DFT results

r2SCAN, of the electrons alone, at long wavelengths run on LiPO3 (lithium metaphosphate) in P64, no. 172 finished: birefringence = 0.025, refractive index = 1.338